polar orthorhombic (Pca21) ZrO2 with K on 6.25% of the cation sites and compensating vacancies on 4.69% of the O sites, stress-free, one quasi-random Zr30K2O61 cell / r2SCAN+rVV10 (remark: not checked against measurements; a more distorted form of the stress-free polar phase is lower) / K_VRH 183 GPa / shear modulus (Voigt–Reuss–Hill average) 90 GPa
amorphous In-Ga-Zn-O (In:Ga:Zn = 3:1:1), O atom (bonded to 1 In, 1 Ga and 1 Zn; 3.24 Å from the defect) at an O vacancy holding one H (charge -1; as H on metal; the missing O was bonded to 2 In and 1 Zn; nearest metals Ga at 1.1 Å, Zn at 1.8 Å, Zn at 2.0 Å, In at 3.3 Å and Zn at 3.4 Å) / HSE06 on r2SCAN geometries (remark: such values missed their lab check; a learned potential made the glass; it may ionize in a larger cell; metals trap two of the electrons, and in HSE06 such forms are almost never as stable as charge +1) / nuclear quadrupole coupling constant C_Q of ¹⁷O 5.03 MHz
CH2N* → CH2* + N* on Rh(111) / rev-vdW-DF2 / TS C···N distance (bond cleavage) 1.87 Å / ν_imag of the transition state (magnitude, slab frozen) 506 1/cm / net Bader charge of the adsorbate at the transition state -0.67 e / zero-point energy correction to the forward activation energy -0.11 eV
gas-phase dissociative ionization e⁻ + GaMe2(OSiH3) → GaMe(OSiH3)⁺ + CH3 + 2 e⁻ / B2GP-PLYP-D3(BJ)//ωB97X-D3(BJ) (remark: not checked against measurements) / minimum energy thermochemically required for the reaction at 0 K 9.71 eV